Simulation summary

[HSE06 on r2SCAN geometries] low-density non-crystalline InGaZnO4 (mass density 4.75 g/cm³), Zn atom (neighbours O at 1.93, 1.94 and 2.02 Å; H at 1.78 and 1.80 Å; nearest metal Zn at 2.83 Å; 1.78 Å from the defect) at an O vacancy holding two H (charge +1; as two H on metals; the missing O was bonded to 1 In and 3 Zn; nearest metals Zn at 1.8 Å, In at 2.0 Å, Zn at 2.1 Å, Zn at 3.0 Å and Zn at 3.1 Å) (remark: a learned potential made the glass; the structure isn't a minimum in HSE06; the isotropic part lacks core polarization; this form is never the stable one in HSE06): contact hyperfine coupling to the Zn-67 nucleus = -46.1 MHz, smallest-magnitude principal value of the ⁶⁷Zn hyperfine tensor = -30.1 MHz, zinc-67 principal hyperfine parameter A of intermediate magnitude = -48.3 MHz, largest-magnitude principal component of the zinc-67 hyperfine interaction = -60.0 MHz